First-principles data

compound & case & functional & remark & (+1/0) charge transition level above the VBM of Si$_{0.75}$Ge$_{0.25}$ [eV] \\
\hline
Si vacancy near the interface of nitrided SiO2 on Si0.75Ge0.25(110) strained to Si & 2.7 Å deep in Si$_{0.75}$Ge$_{0.25}$ from interface 1, site coordinated by 2 Ge and 2 Si & DFT (r2SCAN) & one site in one model; one charge is only metastable; a nearby site is lower; a lower state of another sort isn't counted; the defect moves or rebonds away from this site; includes a wider rearrangement of the stack; its rebonding leaves an atom further out short of a bond; not converged with the cell's size; the same calculation in HSE06 missed its lab check & -0.18 \\